{"formula": "pristine Cu(110)", "case": "full inhibitor layer of aniline (bound by aniline → C6H6N* + ½ H2), 1.08 nm² supercell, coverage of 3.7 molecules/nm²", "xc": "optB88-vdW//r2SCAN+rVV10", "remark": "r2SCAN+rVV10 missed its lab check on layers' densities and losses", "mean energy of reaction per molecule [eV]": -0.99, "reaction energy for reinstating the most weakly bound molecule in the layer [eV]": -1.13}